crystal  space group  case  functional  remark  result
elementary step AlH(CH3)* → AlH* + CH3* on RuAl(110) with mixed Al/Ru termination  -  -  optB88-vdW//rev-vdW-DF2  the same calculation in rev-vdW-DF2 missed its lab check  reaction barrier measured from the adsorbed reactant 1.53 eV
H-terminated Si0.5Ge0.5(100)-(2×1) with one H per dimer atom  -  etch step (*Ge)(*Si)SiF2 + HF(g) + H2O(g) → (*Ge)SiF3 + *SiH + H2O(g) (HF breaking the Si-Si back bond, with H2O as the proton's relay; once the site has reacted with 1 HF), at the Si whose 2.35 Å bond ruptures, initially bound to F at 1.60 and 1.61 Å, Si at 2.35 Å and Ge at 2.39 Å, lateral cell area 1.22 nm²  rev-vdW-DF2//r²SCAN+rVV10  not checked against measurements; one random arrangement of the alloy  energy of co-adsorption of both molecules prior to reaction (exothermic negative) -0.76 eV; ΔE_rxn with reactants and products at infinite separation -1.12 eV; relative energy of the adsorbed product state (separated reactants = 0) -1.23 eV; desorption energy of the gas-phase product 0.10 eV
oxygen interstitial close to the amorphous HfO2/amorphous SiO2 interface  -  1.0 Å into amorphous HfO2 from interface 2, bonded to 2 Hf + 1 O at charge +2 and to 2 Hf + 1 Si at charge -2  TASK  one site in one model; the defect moves or rebonds away from this site; the same calculation in HSE06 missed its lab check  effective Hubbard correlation energy U of the defect at charge +1 -1.02 eV; effective Hubbard correlation energy U of the defect at charge 0 2.02 eV
clean α-Al2O3(0001) surface  -  band of the Mo-O stretch of O bonded to two Al and Mo (mixed with the skeletal bend at Al bonded to six O; one mode per cell) at the reacting site after the step MoF6 → MoF5* + F*, cell area 1.4 nm²  rev-vdW-DF2  not checked against measurements; the product may have lower forms  IR intensity per cell from the dynamic dipole normal to the surface 17 km/mol
amorphous ternary oxide containing indium and zinc in a mole ratio of 1 to 5  -  O atom (bonded to 4 Zn; 2.59 Å from the defect) at an O vacancy holding two H (charge 0; as two H on metals; the missing O was bonded to 2 In and 2 Zn; nearest metals Zn at 2.1 Å, Zn at 2.1 Å, In at 2.2 Å, In at 2.8 Å and Zn at 3.2 Å)  r2SCAN  such values missed their lab check; a learned potential made the glass  ¹⁷O quadrupolar coupling constant C_Q -2.00 MHz; quadrupole asymmetry parameter η 0.53
reaction [Zn(NH2OH)2(H2O)4]²⁺ + NH2OH ⇌ [Zn(NH2OH)3(H2O)3]²⁺ + H2O in aqueous solution  -  ligand, in any protonation state: hydroxylamine  ωB97M-V/SMD//B3LYP-D4 with 12 explicit outer waters  this method missed its lab check; the method's mean absolute error on like measurements is 2.5 log units; a structure keeps a stray imaginary mode  common logarithm of the equilibrium binding constant at 25 °C 1.3; standard Gibbs free energy of reaction at 25 °C -7.2 kJ mol⁻¹
Si2Ti  Fddd  isolated 1.24 nm thick (111) slab, a the shortest and c the longest lattice parameter, 20-atomic-layer film, Si-terminated top and bottom by a cut 0.28 Å above the next Si layer, F coverage of 4.4 atoms/nm² as an ordered layer on the top face  PBEsol on rescaled r²SCAN geometries  this method missed its lab check on elements' work functions  average work function of the top and bottom surfaces 5.11 eV
amorphous Ga2O3  -  Ga atom (neighbours O at 1.85, 1.87, 1.89, 1.97 and 2.12 Å; nearest metal Ga at 3.00 Å; 4.21 Å from the defect) at an O vacancy with one H 2.1 Å away (charge 0; as H on metal; the missing O was bonded to 2 Ga; the metals nearest to the vacant site are Ga at 1.2 Å, Ga at 2.2 Å, Ga at 3.2 Å, Ga at 3.5 Å and Ga at 3.5 Å)  r2SCAN  not checked against measurements; a learned potential made the glass; this method's Ga and In couplings were 30 to 70% too small in two measured radicals; the isotropic part lacks core polarization; this form is never the stable one in HSE06  Ga-69 isotropic HFCC 24.0 MHz; gallium-69 principal hyperfine value of least magnitude 22.7 MHz; intermediate-magnitude principal value of the ⁶⁹Ga hyperfine tensor 23.2 MHz; largest-magnitude ⁶⁹Ga A-tensor principal component 26.2 MHz
initially clean Ta(110) after adsorption of 1.1 O atoms per nm²  -  reaction 1/2 O2(g) → O(surface), 0.92 nm² surface cell  r²SCAN+rVV10  this method missed its lab check  integral reaction energy at this coverage, averaged from zero coverage -5.35 eV
gaseous Rh(NH2NH)(chd)  -  chd: 1,3-cyclohexadiene  ωB97X-D3(BJ)  -  dipole moment μ 2.43 D
reaction (CH3)2NNH2* → N(CH3)2* + NH2* on Ir(111) precovered with 2.5 Me-amd per nm²  -  1.61 nm² cell, Me-amd: N,N'-dimethylacetamidinate  harmonic transition-state theory on rev-vdW-DF2  this method missed its lab check on clean surfaces' barriers; any barrier to entering the layer is left out; may be too fast, as any rise to the separated fragments isn't counted  log10(sr) at 300 °C, with sr the reactive sticking coefficient without blocking by the layer 0.0
aminated monoclinic HfO2(001), with 3.8 bridging NH2 and 3.8 bridging OH per nm²  -  band of the symmetric Hf-N stretch of NH bonded to two Hf and Mo (mixed with the antisymmetric Hf-O stretch of O bonded to two Hf and Mo; one mode per cell) at the reacting site after the step N-H* + MoO2Cl2 → N-MoO2Cl* + HCl, 1.1 nm² cell  rev-vdW-DF2  not checked against measurements; the product may have lower forms; less sure, as it couples to atoms that were held  IR intensity per cell from the dynamic dipole normal to the surface 0.8 km/mol
monoclinic P21/c Hf0.75Zr0.25O2 with 6.25% cation-site Mg doping and 3.12% of O sites vacant for charge compensation  -  no applied stress, one SQS realization with cell contents Hf23Zr7Mg2O62  LDA  not checked against measurements  ΔE vs. Pca2_1 -48.1 meV per formula unit
missing nitrogen atom near the interface of Al0.5Ga0.5N coherently grown on GaN(0001)  -  3.5 Å into Al0.5Ga0.5N from interface 1, the Ga-polarity (0001) surface of GaN adjoining Al0.5Ga0.5N, 2 Al + 2 Ga first neighbours  HSE06  one site in one model  integrated spin density in charge state -1 0.00 μ_B; shortest Al–Ga separation across the vacancy, charge state -1 2.73 angstrom
Mo(110)/m-HfO2(010)/Mo(110) MIM structure with 5.6 added oxygen atoms per nm²  -  O atom (bonded to 2 Hf at 2.02 to 2.06 Å and 1 Mg at 2.06 Å; bonded to the added Mg; 4.5 Å into the monoclinic HfO2(010) from the electrode's outer plane) at Mg on Hf's site (3.2 Å into the monoclinic HfO2(010) from the electrode's outer plane) in a stack  PBEsol ΔSCF on r²SCAN geometries  atoms' shifts narrowly missed their lab check; one small model of the interface; the oxide's binding energies are probably too high  O 1s BE (vs. EF, calibrated to one measured line) 530.43 eV
the gas-phase dissociative ionization e⁻ + IrCp(NCMe) → Ir(NCMe)⁺ + Cp + 2 e⁻  -  NCMe: acetonitrile  r²SCAN-D4//ωB97X-D3(BJ)  not checked against measurements  thermodynamic energy threshold E_thr at 0 K 11.83 eV
vacant O site near the junction of Si4O5N2 with the (001) surface of Si  -  1.9 Å into the amorphous Si4O5N2 from interface 1, total charge 0, reaction: Si-Si + HF → Si-F + H-Si  HSE06  one path at one site in one model; not checked against measurements  formation energy of the initial state from the neutral site and gas-phase HF 0.52 eV; energy of the transition state with respect to the neutral site plus free HF 1.27 eV; FS energy referenced to the separated reactants, neutral site and gas-phase HF -1.00 eV
wurtzite Al0.67Sc0.33N(0001) film sandwiched between two Mo(110) electrodes under short-circuit boundary conditions  -  8 cation planes thick, ordered alloy with zigzag chains of the rarer cation, bcc Mo strained to fit the film, single domain, with Si in place of all the outermost cations at its top interface, polarized away from the top interface, at the interface that the polarization points toward  r²SCAN+rVV10  not checked against measurements; an interface reacted  film–electrode spacing, measured from the outermost cations to the first electrode plane 2.59 angstrom; interface-plane rumpling on the electrode side 0.43 angstrom; σ_Bader (electrode half next to the interface) -3.22 e/nm²; mean QTAIM charge of the outermost N atoms in the film -2.21 e; largest outward offset of the film's N from its terminal cation layer -0.32 angstrom
GaSb  -  antimony vacancy defect next to a zinc atom occupying a gallium lattice site, energetically preferred configuration in each charge state  DD-r²SCAN  one charge would lose its carrier to a band; not checked against measurements  (0/+2) defect level above the top of the valence band -0.02 eV; shift per unit pressure of the (+2/0) defect level measured from the valence band edge, ET − EV -131 meV/GPa; pressure dependence of the (+2/0) level depth below EC, d(EC − ET)/dP 276 meV/GPa
a regular Si-N bond near the interface of nitrided SiO2 on Si0.75Ge0.25(110) strained to Si  -  0.2 Å into the amorphous SiO2 from interface 1, total charge 0, reaction: Si-N + H2 → Si-H + H-N  HSE06  one path at one site in one model; may include a change elsewhere in the stack; not checked against measurements  formation energy of the initial state from the neutral site and gas-phase H2 1.13 eV; energy of the transition state with respect to the neutral site plus free H2 2.20 eV; FS energy referenced to the separated reactants, neutral site and gas-phase H2 0.29 eV
β-PbF2(111)  -  reaction Pb* + 2 F* + HI(g) → Pb vacancy + PbFI(g) + HF(g) at a top Pb atom (originally bonded to 7 F), 1.35 nm² cell  HSE06-D3(BJ)//r²SCAN+rVV10  r2SCAN+rVV10 missed its lab check on which materials etch; may include a rearrangement of the surface; the vacancy's form may be peculiar to r2SCAN+rVV10  energy change of the overall reaction per etched atom 2.43 eV
gaseous Zr(NCO)(NMe2)3⁻  -  doublet, anion of: tris(dimethylamido)(isocyanato)zirconium  ωB97X-D3(BJ)  -  center-to-ligand d_min(Zr–N) 2.104 angstrom; longest Zr–N distance from the central atom to a ligand 2.194 angstrom; smallest angle subtended at zirconium by two bonded nitrogen atoms 98 deg; largest ∠N–Zr–N 126 deg
near-interface V_O plus F for SiO2 on Si(001) (interface model 3)  -  Si side of interface 1, d = 0.3 Å  TASK  one site in one model; the same calculation in HSE06 missed its lab check  +1/-1 CTL with respect to the VBM of Si 0.70 eV
sinoite (N2OSi2)  -  scandium atom occupying a silicon lattice site, charge +1, spin 1, about C1 symmetry, nucleus: N with 2 Si at 1.75 to 1.76 Å and 1 Sc at 2.17 Å, with the most spin  r²SCAN on HSE06 geometries  in a test radical the isotropic part was over 25% off the all-electron value  ¹⁴N isotropic hyperfine coupling constant 21.9 MHz; ¹⁴N dipolar HFCC A_dip (A∥ = A_iso + 2A_dip) 16.8 MHz
CoCp2 adsorbed on GaN(0001), with OH on three in four of the top Ga atoms and H2O on the rest  -  0.95 intact molecules per nm²  rev-vdW-DF2//r²SCAN+rVV10  not checked against measurements; the gap nearly closes, so it's sensitive to the cell and method; the slab has an unscreened polarization field; the surface is metastable, as it has a lower form  adsorption energy (negative if bound) -0.63 eV
amorphous InGaZnO4 with 6.9 OH per nm²  -  band of the symmetric Mo-O stretch of O bonded to Ga and Mo (mixed with the Ga-O stretch of O bonded to Ga and Mo; one mode per cell) at the reacting site after the step O-H* + O-MoO2Cl* → (O)2MoO2* + HCl (earlier: MoO2Cl2 binds at O-H and loses Cl as HCl), 1.2 nm² cell  rev-vdW-DF2  not checked against measurements; one small patch, and a learned potential made the glass; the product may have lower forms  IR intensity per cell from the dynamic dipole normal to the surface 18 km/mol
amorphous MgAl2O4  -  one H2O molecule, at one cell's lowest site, centred 2.02 Å from the nearest atom of the undisturbed glass, closest contact H to O 1.50 Å  rev-vdW-DF2 on r²SCAN+rVV10 geometries  not checked against measurements; a learned potential made the glass; bonds of the glass change; for the intact gas, which may also react with the glass  solution energy E_sol (gas-phase reference, negative = bound) -1.18 eV
Hf-on-Si substitution near the interface between an orthorhombic Hf0.5Zr0.5O2(100) overlayer and amorphous SiO2  -  1.0 Å from interface 2 in a-SiO2, coordinated by 5 O  r2SCAN  one site in one model; involves a charge at which the stack's own anions bond to each other; the same calculation in HSE06 missed its lab check  (+2/0) charge transition level above the VBM of orthorhombic Hf0.5Zr0.5O2 0.88 eV
excess Pd atom in non-crystalline Pd80Si20  -  initially placed in the largest voids and relaxed, averaged over sites  PBEsol on r²SCAN geometries  not checked against measurements; a learned potential made the glass; some hops end in hardly any well  solution energy at the transition state of the lowest-barrier hop (bulk Pd reference) 1.40 eV
atomic-O-covered Al/Cu-terminated η2-CuAl(001) surface (axes b < c < a)  -  surface cell area 1.23 nm²  rev-vdW-DF2  the surface itself rearranges; at best metastable in rev-vdW-DF2; may be far too high, as forms that rebuild the surface were set aside  Φ(θ = 10.6 nm⁻²) 4.87 eV; Δq_Bader per adsorbate (mean, negative for electron gain) at 10.6 nm⁻² -1.60 e
C  Fd-3m  Al on C's site next to B on C's site, charge -1, spin 1/2, about C3v symmetry, nucleus: B with 3 C at 1.54 Å and 1 Al at 1.86 Å, part of the defect and with the most spin  HSE06  -  e²qQ/h for ¹¹B 1.21 MHz; η 0.00; Voronoi atomic spin population ρ 0.462 electrons; s-orbital spin population in the atom's PAW sphere 0.021 electrons; p contribution to the site's PAW-sphere spin magnetisation 0.331 electrons
Al(CH3)3* → Al(CH3)2* + CH3* on the (110) face of NiAl, Al/Ni-terminated, with 7.5 CH3 nm⁻² preadsorbed  -  surface cell area 0.94 nm²  optB88-vdW//rev-vdW-DF2  this method puts whole depositions too far uphill; the layer rearranges into a higher form than its reference, and a lower one may exist; an adsorbed state may be short-lived; the layer rearranges into a lower form than its reference; the layer has a lower arrangement that the search missed  reaction energy with each species adsorbed separately 0.38 eV